crystal & space group & system & functional & remark & result \\
\hline
Ca4Ta4SO13 & P1, triclinic & close pair & DFT-HSE06 & - & theoretical widest gap near the Fermi level 2.803 eV; theoretical gap between filled and empty levels 2.803 eV; interaction energy of the pair (negative for attraction) -0.555 eV \\
Ti2NbRu6Al3 & P-3m1 & neutral Al-on-Ru antisite (next to 4 Al, 1 Nb and 3 Ti), 36-atom cell & r2SCAN+SOC & - & density of states within about 0.4 eV of the Fermi level 0.447 states/eV per atom \\
BaCu & R-3m & neutral Cu vacancy, 28-atom cell, Ba-rich & DFT-PBEsol & - & defect formation energy 0.40 eV \\
CoNi5Ge2 & Pbam, orthorhombic & substitutional silicon on the germanium site (SiGe), 1 in 8 & MACE-MPA-0 (machine-learned potential) & - & substitution energy -0.65 eV \\
Y6N5F(010) surface & C2/m, monoclinic & 5.2 Å film & HSE12s & - & theoretical band gap 0.00 eV \\
RbBrF2 & R-3m, rhombohedral & - & GW (G0W0@PBE) & - & theoretical smallest direct gap 7.064 eV \\
Mg4ZrAg5(110) surface & P4/mmm, tetragonal & 6.8 Å film & DFT-PBEsol & doubtful & density of states within about 0.2 eV of the Fermi level 0.499 states/eV per atom \\
CaYPd4Al2 & P-6m2, hexagonal & substitutional lanthanum on the yttrium site (LaY), 1 in 4 & DFT-PBEsol & - & density of states within about 0.4 eV of the Fermi level 0.508 states/eV per atom \\
WMo3S4Te4 & Cm, monoclinic & neutral tungsten antisite on the tellurium site (WTe) (site 1 of 4), 24-atom cell & LAK & - & theoretical gap between filled and empty levels 0.067 eV \\
A15 V3Sn & Pm-3n, cubic & substitutional antimony on the tin site (Sb_Sn), 1 in 8 & DFT-r2SCAN & - & substitution energy -0.73 eV \\
Sc6ZnTe2 & P-62m & Hf substituting for Sc (12-fold site), 1 in 18 & r2SCAN+SOC & - & density of states within about 0.4 eV of the Fermi level 0.976 states/eV per atom \\
Sc3RuPt2(110) surface & P4/mmm, tetragonal & 4.6 Å film & HSEsol & doubtful & density of states within about 0.2 eV of the Fermi level 0.541 states/eV per atom \\
Nb5Al & Cmmm & - & BEEF-vdW & - & theoretical band gap 0.00 eV \\
RuCoCu2Al4 & P4mm, tetragonal & substitutional cadmium on the aluminum site (CdAl) (next to 6 Al, 4 Co and 4 Cu), 1 in 16 & DFT-PBEsol & - & density of states within about 0.4 eV of the Fermi level 0.352 states/eV per atom; spin polarisation near the Fermi level 0.16 %; net spin moment of the cell 0.133 μB; largest spin moment on one atom 0.047 μB \\
Zr6RuTe2 & P31m, trigonal & substitutional bromine on the tellurium site (BrTe), 1 in 6 & DFT-r2SCAN & - & lattice constant a 7.860 Å; lattice constant c 3.616 Å; mean distance from the doped site to its 9 nearest neighbours 2.998 Å; change in volume per atom -0.840 % \\
CuPtSb & Cmce & - & r2SCAN+D3(BJ) & - & density of states within about 0.4 eV of the Fermi level 0.357 states/eV per atom \\